Calculated properties

the bands' velocities (r2SCAN, with PBEsol's spin-orbit correction) gives Ti4RuOs3 [P4/mmm] an unscreened plasma frequency ωp from the r²SCAN functional of 3.33 eV.
the bands' velocities (r2SCAN, with PBEsol's spin-orbit correction) predicts that Zr3Os4Al [R-3m] (spin-orbit: if heavy) has an unscreened plasma frequency ωp from the r²SCAN functional of 3.86 eV.
the bands' velocities (r2SCAN, with PBEsol's spin-orbit correction) gives Pt2MoO4 [R-3m] (spin-orbit: if heavy) an unscreened plasma frequency ωp from the r²SCAN functional of 3.71 eV.
r2SCAN predicts that RbPt6Cd6 [Immm] has an unscreened plasma frequency ωp from the r²SCAN functional of 4.09 eV, a r2SCAN resistivity of a square wire of width 8 nm at 300 K of 27.5 μΩ·cm, a Ziman resistivity ρe-ph at T = 77 K (r²SCAN) of 4.70 μΩ·cm, a Drude mean free time of electrons at 300 K from the r2SCAN functional of 13.2 fs, a r2SCAN phonon-limited TCR at 300 K of 0.343 % per K and an electrical resistivity anisotropy ratio (max/min) of 2.40.